At the GW (G0W0 from PBE) level, B2AlP2As (space group P3m1) (-1.2% uniaxial strain along [0001]) shows a theoretical lowest direct bandgap of 2.288 eV.

At the LAK level, Si5Ge7 (space group Cm) (at 3 GPa) shows a theoretical lowest direct bandgap of 0.744 eV.

At the PBE0 level, SnSi5 (space group P3m1) shows a theoretical lowest direct bandgap of 1.628 eV.

At the AM05 level, lead zirconate titanate 50/50 (space group P4/mmm) shows a theoretical lowest direct bandgap of 2.244 eV.